SCAN run on orthorhombic K2ZnO2 [Immm, No. 71] finished: energy of formation = -1.33 eV per atom